DFT results

Q: What does r2SCAN+U shifted to the HSE06 gap give for CrNbF6 (space group I4/mmm)?
A: The refractive index at long wavelengths is 1.50, the electronic permittivity is 2.26, the refractive index at 589 nm is 1.53, the birefringence at long wavelengths is 0.036, the birefringence at 589 nm is 0.040 and the onset of direct absorption at 1 per μm is 3.97 eV.

Q: What does r2SCAN shifted to the HSE06 gap give for Sr2FeN2 (space group C2/m)?
A: The refractive index at long wavelengths is 2.61, the electronic permittivity is 6.84, the refractive index at 589 nm is 3.05, the birefringence at long wavelengths is 0.402, the birefringence at 589 nm is 0.345 and the onset of direct absorption at 1 per μm is 1.70 eV.

Task: estimate the r2SCAN+rVV10 shifted to the HSE06 gap result for SiCl4 (space group P21/c).
Answer: refractive index at long wavelengths 1.66, electronic permittivity 2.76, refractive index at 589 nm 1.68, birefringence at long wavelengths 0.002, birefringence at 589 nm 0.002 and Abbe number 52

Q: What does r2SCAN+rVV10 shifted to the HSE06 gap give for C9H18N2O3S (space group P-1)?
A: The refractive index at long wavelengths is 1.60, the electronic permittivity is 2.55, the refractive index at 589 nm is 1.61, the birefringence at long wavelengths is 0.118, the birefringence at 589 nm is 0.126 and the Abbe number is 56.